Simulation summary

Crystal & Space group & Theory & Magnetic moment [μB per atom] \\
\hline
Pt2In3 & P-3m1 & r2SCAN & 0.0 \\